formula; system; method; remark; result
Pca2_1 Hf0.5Zr0.5O2 (011) slab in vacuum (8 cation layers); polar axis c, Hf and Zr in alternate planes, with 1 H2O taken up on each face per 37 Å² cell; r2SCAN+rVV10; "not checked against measurements; it may have no barrier to the lower form; only metastable"; cation sublattice layer spacing L7–L8 (L1 at the positive face of the polarization P) 1.579 Å
unsupported 8-cation-layer HfO2 (112) slab cleaved from the tetragonal P42/nmc phase; indexed on a 3.6 × 3.6 × 5.2 Å cell, with 2 × (O replaced by 2 F) on each face per 36 Å² cell; r2SCAN+rVV10; "not checked against measurements; it may have no barrier to the lower form; only metastable"; interlayer spacing between cation layers 7 and 8 (numbered from the surface with the higher vacuum level) 1.709 Å
Pca2_1 ZrO2 (011) slab in vacuum (8 cation layers); polar axis c, with 1 H2O taken up on each face per 38 Å² cell; r2SCAN+rVV10; "not checked against measurements; it may have no barrier to the lower form; only metastable"; cation sublattice layer spacing L7–L8 (L1 at the positive face of the polarization P) 1.595 Å